rhombohedral ordered InSe0.5S0.5 (No. 160), free-standing 2D crystal, layer count 4
functional: DFT-LDA
remark: doubtful
electron affinity χ: 5.00 eV

face-centered cubic Au, (111) surface plane, 21.2 Å slab
functional: EAM (force field)
surface energy γ: 1.20 J/m²
experimental value: Au (Fm-3m): mean surface energy = 1.41 J/m² (near melting point)

orthorhombic ordered CuCl0.5Br0.5 (No. 26), (010) surface plane, 13.2 Å slab
functional: DFT (PBE)
IP: 4.63 eV

γ-LiAlO2, (001) surface plane, 4.7 Å slab
functional: revTPSS
remark: doubtful: it includes the strain energy of another functional's geometry
surface energy γ: 1.67 J/m²

orthorhombic Cu2WP2Cl2 (No. 42), free-standing 2D crystal, layer count 4
functional: PBE+D3(BJ)
remark: doubtful
electron work function: 3.83 eV

CuPt (P4/mmm), neutral Pt vacancy (next to 4 Cu and 8 Pt), 24-atom cell, Pt-rich
functional: DFT (PBE)
formation enthalpy: 1.06 eV

trigonal Al2NP (No. 156), (11-20) surface plane, 3.4 Å slab
functional: HSE06 hybrid DFT
computed electronic band gap: 3.61 eV

InSb3Se3Te3, neutral Te-on-Se antisite defect (site 2 of 3) in a sheet, 20-atom supercell
functional: DFT (PBEsol)
thickness excluding van der Waals radii: 7.526 Å
average displacement of first-nearest-neighbor atoms away from the defect site: 0.024 Å
largest displacement of a host atom: 0.039 Å

rhombohedral AgAl (No. 166), (11-20) surface plane, 5.9 Å slab
functional: optB88-vdW
remark: doubtful: it includes the strain energy of another functional's geometry
surface energy γ: 0.89 J/m²

hexagonal TiAl (No. 187), neutral Al-site vacancy, 36-atom supercell
functional: r2SCAN meta-GGA
average displacement of first-nearest-neighbor atoms away from the defect site: 0.023 Å
largest displacement of a host atom: 0.032 Å

rhombohedral AlTaCSi (No. 160), (11-20) surface plane, 9.2 Å slab
functional: DFT (PBE)
mean density of states in a window of roughly ±0.2 eV centred on EF: 0.330 states/eV per atom

monoclinic ordered Ge1.5Si1.5N4 (No. 6)
functional: DFT-LDA
computed largest spacing between adjacent energy levels near the Fermi level: 2.948 eV
computed ε(lowest unoccupied) − ε(highest occupied): 2.948 eV